Computed values

N12-SX predicts that a CdAgCsTe₂(1 0 0) slab [I4̄m2, No. 119] (6.8 Å thick) has a calculated band-gap energy of 0.79 eV.